Computed values

* rhombohedral Cd<sub>5</sub>Hg<sub>2</sub>S<sub>4</sub>Se<sub>3</sub> [R3m], using the Hg<sub>2</sub>Zn<sub>5</sub>S<sub>4</sub>Se<sub>3</sub> cell parameters: r²SCAN calculated E<sub>g</sub> 0.6 eV
* hexagonal Ag<sub>3</sub>Cu<sub>3</sub>La<sub>2</sub>Sr [P-62m]: r²SCAN unit-cell edge length a 7.850 Å, unit-cell edge length c 3.928 Å, density ρ 6.968 g cm⁻³, nearest-neighbor distance averaged over all atoms 2.811 Å
* CrFe2Ni5 [I4/mmm]: PBEsol (remark: doubtful) unit-cell edge length a 4.925 Å, unit-cell edge length c 7.087 Å, density ρ 8.832 g cm⁻³, nearest-neighbor distance averaged over all atoms 2.462 Å
* ZrPdAgTl [F-43m]: r²SCAN average volume per atom 19 Å³ per atom